Computed values

DFT-HSE06 gives the point defect Sn_S in zinc-blende CdS a distance from the Sn atom to its nearest neighbour, Cd (charge -1) of 2.64 Å and a displacement of the Sn atom from the lattice site (charge -1) of 0.06 Å.